Computed values

As₇K₂Ni₁₂ (P6̄) (after r2SCAN structural relaxation) was studied in LAK + Boltzmann transport with a constant mean free path (remark: the same calculation in r2SCAN missed its lab check; the mean Hall coefficient's sign depends on the scattering that is assumed; so anisotropic that a polycrystal's value can lie far from the mean), where its ordinary RH at 295 K (H ∥ a, low-field limit, negative if electron-like) equals -2.63 ×10⁻¹⁰ m³/C, its 295 K low-field ordinary Hall coefficient (B along c, electrons negative, holes positive) equals 3.64 ×10⁻¹⁰ m³/C and its direction-averaged ordinary low-field Hall coefficient RH at 295 K (negative for electrons) equals -0.539 ×10⁻¹⁰ m³/C.